{"compound": "aluminum arsenide", "space_group": "F-43m", "system": "Al-site Mn in the core of the 30° Al-core Shockley partial, Burgers vector 1/6⟨112⟩, line along ⟨110⟩, glide plane (111), core structure: glide set, with its core atoms paired along the line, one defect per 16.1 Å of line", "method": "r2SCAN meta-GGA", "distance from Mn to its nearest atom (at the core, charge +1) [Å]": 2.46, "Löwdin charge of Mn (at the core, charge +1) [e]": 1.10, "Hirshfeld moment of Mn (at the core, charge +1) [μB]": 4.47, "distance of its best site from the core's centre (charge +1) [Å]": 0.6, "excess Voronoi volume of its best site in the clean core (charge +1) [%]": 0.9}
{"compound": "GaAs", "space_group": "F-43m", "system": "Mn on Ga's site at the As core of the Lomer edge dislocation, Burgers vector 1/2⟨110⟩, line along ⟨110⟩, glide plane (001), core structure: 5/7 ring, one defect per 16.0 Å of line", "method": "r2SCAN meta-GGA", "remark": "the crystal between the cell's cores is strongly sheared", "distance from Mn to its nearest atom (in the bulk, charge -1) [Å]": 2.49, "Löwdin charge of Mn (in the bulk, charge -1) [e]": 1.06, "Hirshfeld moment of Mn (in the bulk, charge -1) [μB]": 4.35}